Crystal	Symmetry	System	Method	Remark	Result
LaSc3Se4O4	C2	-	HSE06	-	hole mass (harmonic mean over directions) 0.355 m_e
Ca3MgSe4	Imm2	-	MACE-MPA-0 (machine-learned potential)	-	shear modulus (Hill average) 14.36 GPa; Young's modulus (Hill average) 38.54 GPa; highest zone-centre vibration of the computed cell 228.7 cm⁻¹; Poisson's ratio (Hill average) 0.342; longitudinal speed of sound in a polycrystal 4.373 km/s; transverse speed of sound in a polycrystal 2.143 km/s
B3N2P	Imm2	+2.4% biaxial strain in the (100) plane	PBEsol	-	volume 8.0 Å³ per atom
cinnabar mercuric telluride	-	+1.2% shear strain between [11-20] and [0001]	MACE-MPA-0 (machine-learned potential)	-	energy relative to the unstrained cell 0.197 meV/atom; shear stress 0.158 GPa
SnSi3	Pmn21	-	GFN1-xTB (tight binding)	-	volume 24.1 Å³ per atom
LaYCN2O2	P3m1	at 10 GPa	HSE06	-	change in volume -7.126 %
YZrInGa	P4mm	on the lattice of ScZrInGa	TPSS	-	density of states within about 0.2 eV of the Fermi level 0.833 states/eV per atom
MgSc2Te4	R-3m	-	LDA	doubtful: it includes the strain energy of another functional's geometry	energy of formation -1.08 eV per atom
NaTlSeTe	I212121	-	SCAN+rVV10	doubtful: it includes the strain energy of another functional's geometry	energy of formation -0.52 eV per atom
CaZnOSe	P63mc	on the lattice of CaZnOS	DD-PBE0+SOC	-	calculated band gap 3.67 eV
LaCaCu2Ga2	P-3m1	-	PET-OMAD-S (machine-learned potential)	doubtful: it relaxed to a cell whose proportions differ from the given one's by over 8%; without LO-TO splitting	top optical phonon 184 cm⁻¹
Zr2PtS4Se2	C2/m	-	HSE06+D3(BJ)	doubtful	mean electron mass 0.40 electron masses